Simulation summary

Q: What does ωB97M-V//r2SCAN+rVV10 give for the reaction Zr* + 4 F* + 2 Al(CH3)3(g) → Zr vacancy + ZrF2(CH3)2(g) + 2 AlF(CH3)2(g) at a top Zr atom (originally bonded to 6 F) on β-ZrF4(100) (1.54 nm² cell) (remark: r2SCAN+rVV10 missed its lab check on which materials etch)?
A: The overall reaction energy per removed atom is 4.02 eV.

Q: What does RPBE//r2SCAN+rVV10 give for the reaction Hf* + 4 F* + 2 H(Me2amd)(g) → Hf vacancy + HfF2(Me2amd)2(g) + 2 HF(g) (Me2amd = N,N'-dimethylacetamidinate) at a top Hf atom (originally bonded to 5 F and 1 O) on non-crystalline HfO2 with 6.7 F atoms per square nanometre (A = 1.19 nm² per surface cell) (remark: r2SCAN+rVV10 missed its lab check on which materials etch; one patch of a glass that a learned potential made; the surface is metastable, as it has a lower form)?
A: The overall reaction energy per removed atom is 2.74 eV.

Q: What does r2SCAN+rVV10 give for the reaction Al* + 3 F* + Ga(NMe2)3(g) → Al vacancy + AlF2(NMe2)(g) + GaF(NMe2)2(g) at a top Al atom (originally bonded to 2 O and 2 F) on amorphous Al2O3 with 7.2 F per nm² (1.11 nm² cell) (remark: this method missed its lab check on which materials etch; one patch of a glass that a learned potential made; the surface is metastable, as it has a lower form)?
A: The overall reaction energy per removed atom is 3.48 eV.

Q: What does RPBE//r2SCAN+rVV10 give for the etch reaction Cu(s) + 2 HCOOH(g) → Cu(HCOO)2(g) + H2(g) of bulk Cu in Fm-3m (remark: only r2SCAN+rVV10 has a lab check's verdict)?
A: The overall reaction energy per removed atom is 1.58 eV.

Q: What does rev-vdW-DF2//r2SCAN+rVV10 give for the reaction Ba* + 2 F* + 2 PEt3(g) → Ba vacancy + BaF2(PEt3)2(g) at a top Ba atom (originally bonded to 7 F) on BaF2(111) (A = 1.48 nm² per surface cell) (remark: not checked against measurements)?
A: The overall reaction energy per removed atom is 4.32 eV.

Task: estimate the rev-vdW-DF2//r2SCAN+rVV10 result for the reaction Hf* + 4 F* + CH3OH(g) → Hf vacancy + HfF3(OCH3)(g) + HF(g) at a top Hf atom (originally bonded to 6 F) on amorphous HfF4 (1.39 nm² cell) (remark: r2SCAN+rVV10 missed its lab check on which materials etch; one site of one small amorphous model).
Answer: overall reaction energy per removed atom 2.56 eV

Task: estimate the ωB97M-V//r2SCAN+rVV10 result for the reaction Ca* + 2 F* + NH3(g) → Ca vacancy + CaF2(NH3)(g) at a top Ca atom (originally bonded to 7 F) on CaF2(111) (A = 1.52 nm² per surface cell) (remark: not checked against measurements).
Answer: overall reaction energy per removed atom 5.69 eV

Q: What does RPBE//r2SCAN+rVV10 give for the etch reaction CoCl2(s) + 2 CH4(g) → Co(CH3)2(g) + 2 HCl(g) of crystalline CoCl2 in R-3m (remark: only r2SCAN+rVV10 has a lab check's verdict)?
A: The overall reaction energy per removed atom is 4.60 eV.

Q: What does r2SCAN+rVV10 give for the reaction Sn* + 4 F* + 3 Hhfac(g) → Sn vacancy + SnF(hfac)3(g) + 3 HF(g) at a top Sn atom (originally bonded to 5 O and 1 F) on fluorinated rutile SnO2(110) (9.3 F/nm²) (A = 1.29 nm² per surface cell) (remark: this method missed its lab check on which materials etch; sensitive to the slab's thickness)?
A: The overall reaction energy per removed atom is 5.41 eV.

Q: What does HSE06-D3(BJ)//r2SCAN+rVV10 give for the reaction Mg* + 2 Cl* + H2O(g) → Mg vacancy + MgCl(OH)(g) + HCl(g) at a top Mg atom (originally bonded to 5 Cl) on MgCl2(10-14) (1.56 nm² cell) (remark: r2SCAN+rVV10 missed its lab check on which materials etch)?
A: The overall reaction energy per removed atom is 4.38 eV.

Q: What does rev-vdW-DF2//r2SCAN+rVV10 give for the reaction Al* + 3 F* + 2 SiI4(g) → Al vacancy + AlFI2(g) + 2 SiFI3(g) at a top Al atom (originally bonded to 5 F) on amorphous AlF3 (1.39 nm² cell) (remark: r2SCAN+rVV10 missed its lab check on which materials etch; one site of one small amorphous model)?
A: The overall reaction energy per removed atom is 3.37 eV.

Task: estimate the HSE06-D3(BJ)//r2SCAN+rVV10 result for the reaction In* + 3 F* + 3 SiH4(g) → In vacancy + InH3(g) + 3 SiH3F(g) at a top In atom (originally bonded to 6 F) on InF3(01-12) (1.17 nm² cell) (remark: r2SCAN+rVV10 missed its lab check on which materials etch).
Answer: overall reaction energy per removed atom 2.66 eV